AuMo on amorphous HfO2 was studied in r2SCAN (remark: a learned potential made the glass), where its work function of the parted electrode equals 4.46 eV and its unrelaxed work of separation equals 1.27 J/m².
Within r2SCAN, a-ZrO₂ covered by tantalum (remark: a learned potential made the glass) is found to have a work function of the parted electrode of 4.01 eV and a unrelaxed work of separation of 4.04 J/m².
Within r2SCAN, a-ZrO₂ covered by WSi (remark: a learned potential made the glass) is found to have a work function of the parted electrode of 4.66 eV and a unrelaxed work of separation of 1.66 J/m².
a-ZrO₂ covered by Ni₃Pt was studied in r2SCAN (remark: a learned potential made the glass), where its work function of the parted electrode equals 4.49 eV and its unrelaxed work of separation equals 1.97 J/m².
Within r2SCAN, a-Al₂O₃ covered by AuCu (remark: a learned potential made the glass) is found to have a work function of the parted electrode of 4.61 eV and a unrelaxed work of separation of 0.788 J/m².
Within r2SCAN, a-Al₂O₃ covered by HfPd (remark: a learned potential made the glass) is found to have a work function of the parted electrode of 3.70 eV and a unrelaxed work of separation of 2.50 J/m².
a-ZrO₂ covered by Hf₃Bi was studied in r2SCAN (remark: a learned potential made the glass), where its work function of the parted electrode equals 3.54 eV and its unrelaxed work of separation equals 2.57 J/m².
a-ZrO₂ covered by CoSr was studied in r2SCAN (remark: a learned potential made the glass), where its work function of the parted electrode equals 2.68 eV and its unrelaxed work of separation equals 2.64 J/m².
Within r2SCAN, a-ZrO₂ covered by Sn₃Re (remark: a learned potential made the glass) is found to have a work function of the parted electrode of 4.31 eV and a unrelaxed work of separation of 0.431 J/m².
Zr3Ru on amorphous Al2O3 was studied in r2SCAN (remark: a learned potential made the glass), where its work function of the parted electrode equals 3.26 eV and its unrelaxed work of separation equals 3.34 J/m².
a-Al₂O₃ covered by Fe₃Ru was studied in r2SCAN (remark: a learned potential made the glass), where its work function of the parted electrode equals 4.29 eV and its unrelaxed work of separation equals 1.84 J/m².
a-Al₂O₃ covered by Zr₃Ti was studied in r2SCAN (remark: a learned potential made the glass), where its work function of the parted electrode equals 3.41 eV and its unrelaxed work of separation equals 3.98 J/m².
Within r2SCAN, a-Al₂O₃ covered by La₃Al (remark: a learned potential made the glass) is found to have a work function of the parted electrode of 2.69 eV.
Within r2SCAN, a-HfO₂ covered by IrPt (remark: a learned potential made the glass) is found to have a work function of the parted electrode of 5.28 eV and a unrelaxed work of separation of 1.60 J/m².
a-Al₂O₃ covered by Hf₃Si was studied in r2SCAN (remark: a learned potential made the glass), where its work function of the parted electrode equals 3.44 eV and its unrelaxed work of separation equals 2.95 J/m².
Within r2SCAN, a-Al₂O₃ covered by AlNi (remark: a learned potential made the glass) is found to have a work function of the parted electrode of 4.27 eV and a unrelaxed work of separation of 1.44 J/m².